First-principles data

With Boltzmann equation in PET-MAD, on a structure that the potential relaxed and DFT didn't, we obtain for Lu4Hf3O12 in P-1 (temperature: 300) a mean lattice thermal conductivity at 300 K by the Boltzmann equation in a learned potential of 3.60 W/(m K), a lattice thermal conductivity in its best direction at 300 K by the Boltzmann equation in a learned potential of 4.19 W/(m K), a lattice thermal conductivity in its worst direction at 300 K by the Boltzmann equation in a learned potential of 3.16 W/(m K), a ratio of the best direction's lattice thermal conductivity to the worst's at 300 K by the Boltzmann equation in a learned potential of 1.33, a mean lattice thermal conductivity with one isotope of each element at 300 K by the Boltzmann equation in a learned potential of 3.60 W/(m K) and a mean width of the phonons, as a share of their frequency, at 300 K by the Boltzmann equation in a learned potential of 2.50 %.